tungsten (W) (Im3̄m, No. 229), interstitial O (Oᵢ) diffusion / RPBE + harmonic transition-state theory on rescaled r2SCAN geometries and vibrations (remark: the same calculation in r2SCAN missed its lab check on diffusivities) / log₁₀ D (D in m²/s) at 100 °C -9.1 / log₁₀ D (D in m²/s) at 400 °C -8.1 / log₁₀ D (D in m²/s) at 800 °C -7.6 / activation energy for diffusion from the Arrhenius slope at 400 °C 0.17 eV / log10 of the diffusion pre-exponential factor D0 (m²/s) at 400 °C -6.9